A phosphorus substitutional on oxygen (P_O) in cesium iodate (No. 160) (1 in 27) was studied in hybrid DFT (HSE06), where its computed gap between filled and empty levels equals 1.689 eV, its net spin moment of the cell equals 1 μB and its largest spin moment on one atom equals 0.373 μB.
Within DFT (PBE), a neutral gallium vacancy defect (Vac_Ga) (site 3 of 3) in ordered In0.375Ga0.375Al0.25N (No. 156) (48-atom cell) (remark: doubtful: the moment doesn't fit the electron count, so bands are partly filled on this k-mesh) is found to have a computed gap between filled and empty levels of 0.000 eV.
Within DFT (LDA), a substitutional germanium atom (Ge_As) in a sheet of arsenic (1 in 32) (remark: doubtful: the cells may differ in a second way, such as a distortion that only some of them made, so their differences needn't come from the stated change) is found to have a computed gap between filled and empty levels of 0.000 eV.
An oxygen substitutional on phosphorus (O_P) in B2PN (No. 115) (1 in 8) was studied in B3LYP, where its computed gap between filled and empty levels equals 0.000 eV.